{"compound": "substitutionally Ga-doped MgZnO₂ (Pmc21), Ga_Zn on 3.12% of the Zn sites, 6.6×10²⁰ cm⁻³", "system": "periodically doped ordered alloy, neutral impurities, r2SCAN cell parameters from before doping", "method": "DFT-r2SCAN", "remark": "the same calculation in HSE06 missed its lab check", "Δm*_opt/m*_opt due to SOC (rigid-band undoped host, same electron count) [%]": 0.0}
{"compound": "Ge(100)-(2×1):F with one F per dimer atom", "system": "etch step (*Ge)2GeF2 + Br2(g) → (*Ge)GeBrF2 + *GeBr (Br2 breaking the Ge-Ge back bond; once the site has reacted with 1 F2), supercell cross-section 1.28 nm²", "method": "r2SCAN+rVV10", "remark": "its k-points omit Γ, so the gap may be too wide", "vacuum-referenced highest occupied eigenvalue of the slab prior to the step [eV]": -7.32, "E_LUMO (slab, before reaction, vs. vacuum) [eV]": -5.96, "E_HOMO of the reacted slab (E_vac = 0, any gas product removed) [eV]": -7.31, "position of the slab's lowest empty electronic level after the step and loss of any gaseous product (vacuum level set to zero) [eV]": -5.93}
{"compound": "OH-terminated α-cristobalite SiO₂(101), 4.9 single SiOH/nm²", "system": "reaction O-H* + Hf(MeCp)2Me(OMe) → O-Hf(MeCp)Me(OMe)* + MeCpH (first ligand exchange), periodic surface cell, 1.63 nm²", "method": "RPBE//r2SCAN+rVV10", "remark": "r2SCAN+rVV10 missed its lab check on barriers", "reaction barrier, largest energy increase from a minimum to a saddle [eV]": 1.44, "ETS − E(separated reactants) [eV]": 1.71, "activation energy of the reverse step, largest rise from a minimum to a saddle [eV]": 0.96}
{"compound": "fully OH- and H-capped GaAs(110), with one OH atop each uppermost Ga and one H atop each uppermost As", "system": "etch step *Ga + *AsH + HF(g) + H2O(g) → *Ga-F + *AsH-H + H2O(g) (HF splitting its H-F bond over Ga and AsH, with H2O as the proton's relay), 1.35 nm^2 surface supercell", "method": "r2SCAN+rVV10", "remark": "the surface is metastable, as it has a lower form", "ΔZPE for co-adsorbing both reactant molecules prior to reaction [eV]": 0.20, "ΔZPE of reaction (separated reactants → separated products) [eV]": 0.01}